Calculated properties

According to r2SCAN+U, LaMnO₆Sb in P312 has a mean phonon frequency (La) of 117 cm-1, a mean phonon frequency (Mn) of 349 cm-1, a mean phonon frequency (Sb) of 239 cm-1 and a mean phonon frequency (O) of 451 cm-1.
According to r2SCAN+rVV10 and r2SCAN, CdSb₂ in I4₁22 has a largest longitudinal e of 0.00 C/m², a largest longitudinal d of 0.0 pC/N, a largest shear d of 6.4 pC/N, a size of hydrostatic d of 0.0 pC/N, a largest longitudinal g of 0.0 mV m/N and a largest thickness coupling k2 of 0.0 %.
At the r2SCAN+rVV10 and r2SCAN level, BaS3 in P21212 shows a strongest Raman line of 446 cm-1, a strongest Raman line percent of area of 40, a strongest Raman line efficiency of 8200 ×10⁻⁹ per cm per sr, a total Raman efficiency of 20000 ×10⁻⁹ per cm per sr and a mean electronic permittivity of 5.59.
According to r2SCAN, BiCsMo₂O₈ in P-3 has a vibrational free energy (50 K) of 58 meV/atom, a vibrational free energy (100 K) of 52 meV/atom, a vibrational free energy (200 K) of 32 meV/atom, a vibrational free energy (298 K) of 4 meV/atom, a vibrational free energy (600 K) of -120 meV/atom and a vibrational free energy (1000 K) of -339 meV/atom.